Computed values

Compound; System; Functional; Remark; Optical effective mass along c (undoped host with as many electrons in rigid bands) [m_e]; Optical effective mass perpendicular to c (undoped host with as many electrons in rigid bands) [m_e]
ZnO (hexagonal, P63mc) with 2.78% Al occupancy on the Zn site (1.2×10²¹ cm⁻³); neutral dopants arranged periodically, fixed undoped r2SCAN cell, without spin-orbit interaction; LAK on r2SCAN geometries; the same calculation in HSE06 missed its lab check; 0.458; 0.475